{"compound": "Cs2CdS2", "space_group": "Ibam", "system": "Br substituting for S, 1 in 12", "method": "PBEsol", "M_tot per cell [μB]": 1, "maximum local spin moment [μB]": 0.176}
{"compound": "Y6NiSb2", "space_group": "P-62m", "system": "neutral Y vacancy (11-fold site), 27-atom cell", "method": "HSE06", "remark": "doubtful", "M_tot per cell [μB]": 9.535}
{"compound": "Hf3CrAl2C2", "space_group": "P3m1", "system": "B substituting for C (next to 3 Cr and 3 Hf), 1 in 8", "method": "HSE06", "M_tot per cell [μB]": 9.969, "maximum local spin moment [μB]": 2.528}
{"compound": "LaGe2TaO8", "space_group": "I-4", "system": "In substituting for Ge (site 1 of 2), 1 in 4", "method": "r²SCAN+rVV10", "M_tot per cell [μB]": 1, "maximum local spin moment [μB]": 0.576}
{"compound": "CrVO4-type AlPO4", "system": "neutral Al vacancy defect, 48-atom supercell", "method": "LDA", "remark": "doubtful: the moment doesn't fit the electron count, so bands are partly filled on this k-mesh", "M_tot per cell [μB]": 2.321, "maximum local spin moment [μB]": 0.596}
{"compound": "ilmenite CdSnO3", "space_group": "R-3", "system": "In-for-Sn substitution, 1 in every 8 substituted", "method": "PBEsol", "M_tot per cell [μB]": 1, "maximum local spin moment [μB]": 0.094}
{"compound": "Ba2SnTe3", "space_group": "P-1", "system": "I-for-Te substitution (5-fold site), 1 in every 18 substituted", "method": "N12", "remark": "doubtful", "M_tot per cell [μB]": 0.005, "maximum local spin moment [μB]": 0.000}
{"compound": "chalcopyrite MgGeP2", "system": "Ta-for-Mg substitution, 10% Ta doping", "method": "r2SCAN", "M_tot per cell [μB]": 1, "maximum local spin moment [μB]": 0.436}